We ran r2SCAN+rVV10 on GeKRbS2Se in C2/m, monoclinic and found that its m_h* (∥ b) is 1.1 m_e, its effective mass of holes at 15° to the ab-plane normal is 2.1 m_e and its effective hole mass along a direction 15° from the a axis is 6.8 m_e.

When C8H8I2 in P21/c is calculated with r2SCAN+rVV10, the hole effective mass at 17° from [10−1] is 3.2 m_e, the m_h* (∥ b) is 4.0 m_e and the hole effective mass at 5° from [101] is 13 m_e.

When F15LaZr3 in R3m, rhombohedral is calculated with r2SCAN meta-GGA, the m_h (∥ ab) is 21 m_e and the hole effective mass along [001] is 31 m_e.

We ran r2SCAN+rVV10 on KHg(CN)2Cl·H2O in Pnma, orthorhombic and found that its m_h* (∥ b) is 0.59 m_e and its m_h* (∥ a) is 0.61 m_e.

We ran r2SCAN+rVV10 on HgITe in C2/m, monoclinic and found that its m_h* (∥ b) is 0.18 m_e, its hole effective mass at 8° from [101] is 0.95 m_e and its hole effective mass at 20° from [10−1] is 6.1 m_e.

We ran r2SCAN meta-GGA on LiCl in P63mc and found that its m_h (∥ ab) is 4.4 m_e and its hole effective mass along [001] is 1.1 m_e.

We ran r2SCAN+rVV10 on Br6LiPb2Tl in R3, rhombohedral and found that its m_h (∥ ab) is 0.80 m_e and its hole effective mass along [001] is 2.2 m_e.

We ran r2SCAN+U on La2NiO6Sc in P2_1/c, monoclinic and found that its effective hole mass along a direction 11° from the a axis is 4.2 m_e, its m_h* (∥ b) is 4.5 m_e and its effective mass of holes at 11° to the ab-plane normal is 6.7 m_e.